Computed values

compound, symmetry, method, remark, E_f [eV per atom], observed
W₂CoPt₂Ni, P4mm, GGA-PBEsol, -, -0.09, -
Pb₃Cd₂S₅, R3m, r2SCAN+rVV10, -, -0.71, -
SnCd₆S₃Se₄, R3m, PET-OMAD-S (machine-learned potential), -, -0.49, -
Ni₂SbPO₈, Imm2, DFT-LDA, doubtful: it includes the strain energy of another functional's geometry, -1.40, -
chalcopyrite CdSiAs₂, -, AM05, -, -0.11, formation enthalpy = -74.5 kJ/mol
MnCrF₆, R3̄, GGA-PBEsol, -, -2.48, -
Ti₅In₄Si, P4/mmm, r2SCAN meta-GGA, -, -0.31, -
Ni₂InBi, P4mm, optPBE-vdW, -, 0.12, -
In6AlAs6Bi, R3m, SOGGA, -, -0.09, -
Rh₅Cu₃, Cmmm, GGA-PBEsol, -, 0.12, -
Co₃CuIn₄, P3m1, rVV10, -, 0.38, -
HgMg4Te5, R3m, GGA-PBEsol, -, -0.68, -
Ba₂SrRuSe₆, R3̄, MACE-MPA-0 (machine-learned potential), -, -1.11, -
NbWCu₂Rh₂, Imm2, HSE06 hybrid DFT, -, 0.09, -
ZrNi2Ge, P63/mmc, DFT-LDA, doubtful: it includes the strain energy of another functional's geometry, -0.70, -
Co₅NiCu₄, P3m1, GGA-PBEsol, -, 0.08, -
Hf₂CSb, P6₃/mmc, optPBE-vdW, -, -0.78, -
Ba₂Zn₇Al, P4̄m2, r2SCAN meta-GGA, -, -0.21, -
NbNi6Ge6, P6/mmm, HSE06 hybrid DFT, -, -0.33, -
Pu₂Pt₂In, P4/mbm, r2SCAN meta-GGA, not the ground state, -1.00, -
Fe₂Ru₉Zn, P4/mmm, GGA-PBEsol, -, 0.17, -
Ti4InGaC2, R-3m, PET-MAD-S 1.6 (machine-learned potential), -, -0.84, -
Ba₂Y₂O₅, P2₁/c, GGA-PBEsol, doubtful: the cell's symmetry or starting geometry may have kept it from a lower structure, -3.02, -
Ga₂TeS, P4/mmm, GGA-PBEsol, -, -0.25, -
SrMnSn₃, Pm3̄m, DFT-LDA, not the ground state; doubtful: it includes the strain energy of another functional's geometry, -0.08, -
ReNb2S3Se3, P3m1, DFT-LDA, doubtful: it includes the strain energy of another functional's geometry, -0.74, -
Mg2Y6N, Fm-3m, WC, doubtful: it includes the strain energy of another functional's geometry, -0.42, -
Sc3CuAu, P2/m, r2SCAN meta-GGA, -, -0.39, -
Sc₂GeS₄, Fd3̄m, DFT-LDA, doubtful: it includes the strain energy of another functional's geometry, -1.52, -
CaHg₃STe₃, Amm2, HSE06 hybrid DFT, -, -0.48, -
PbMgSn2S4, Cmmm, MACE-MPA-0 (machine-learned potential), -, -0.65, -
orthorhombic perovskite MgTiO₃, -, r2SCAN meta-GGA, -, -3.21, "MgTiO3 (geikielite, R-3): formation enthalpy = -1572.6 kJ/mol (298.15 K)"